DFT results

AsO2 [Pnma]; G0W0@r2SCAN; calculated G0W0 band gap to which the spectrum is shifted 6.77 eV; bandgap calculated with G0W0 6.77 eV
Br3 Ge1 Li1 [R-3, no. 148], gap: G0W0, wavelength: 589, thickness: 500; G0W0@r2SCAN; calculated G0W0 band gap to which the spectrum is shifted 4.60 eV
LiTaMoO6 (lithium tantalum molybdenum oxide) [P31c, no. 159], gap: G0W0, wavelength: 285, thickness: 500; G0W0@r2SCAN; calculated G0W0 band gap to which the spectrum is shifted 3.68 eV; bandgap calculated with G0W0 3.68 eV
Ge1 Hf2 Sn1 Te6 [Cm, no. 8], gap: G0W0, wavelength: 1064, thickness: 500; G0W0@r2SCAN; calculated G0W0 band gap to which the spectrum is shifted 0.64 eV
As8 O11 [P1, no. 1]; G0W0@r2SCAN; calculated G0W0 band gap to which the spectrum is shifted 4.16 eV; bandgap calculated with G0W0 4.16 eV
Na2TiO3 (sodium titanium oxide) [P21/c, no. 14], gap: G0W0, wavelength: 278, thickness: 500; G0W0@r2SCAN; calculated G0W0 band gap to which the spectrum is shifted 6.42 eV
orthorhombic arsenic anhydride, gap: G0W0, wavelength: 230, thickness: 500; G0W0@r2SCAN; calculated G0W0 band gap to which the spectrum is shifted 4.69 eV; bandgap calculated with G0W0 4.69 eV